{"compound": "gas-phase reaction Zn(NMe2)2 + H2O → Zn(NMe2)(OH) + HNMe2", "method": "PBE0-D3(BJ)", "remark": "not checked against measurements; the saddle lies below the separated products; the reactants first form a complex; the barrier from the reactants' complex may be much higher", "H_TS − ΣH(separated reactants) at 298 K, one step [kJ mol⁻¹]": -31.9, "ΔS^‡ of the elementary step at 298 K and 1 bar, vs. separated reactants [J/(mol K)]": -144}
{"compound": "gas-phase reaction WO2F2 + NH3 → WO2F(NH2) + HF", "method": "ωB97M-V//PBE0-D3(BJ)", "remark": "not checked against measurements; the barrier from the reactants' complex may be much higher", "H_TS − ΣH(separated reactants) at 298 K, one step [kJ mol⁻¹]": 31.8, "apparent Gibbs free energy barrier of the single step at 298 K and 1 bar, relative to infinitely separated reactants [kJ mol⁻¹]": 75, "apparent Gibbs free energy barrier of the single step at 500 K and 1 bar, relative to infinitely separated reactants [kJ mol⁻¹]": 105, "apparent Gibbs free energy barrier of the single step at 700 K and 1 bar, relative to infinitely separated reactants [kJ mol⁻¹]": 135}